Computed values

H-terminated GaN(0001) apart from the reaction site, reaction C2H5* → C2H5(g) (desorption of a radical) at a surface Ga atom, θ_H = 0.75 ML, neighbouring Ga site occupied by H, cell area 1.05 nm²; r2SCAN+rVV10; length of the Ga-C bond before it breaks: 1.98 Å